First-principles data

reaction Ru(chd)(CO)3* + O* → Ru(CO)3* + cyclo[CH(O)CH2CH2CHCHCH]* on Ru(0001) precovered with 7.5 O per nm², 1.59 nm² cell, chd: 1,3-cyclohexadiene
functional: RPBE//rev-vdW-DF2
remark: the barrier may be too high, as the path starts above the reactants' lowest state; only an estimate, as no saddle converged
activation barrier from reactants adsorbed at infinite separation: 3.12 eV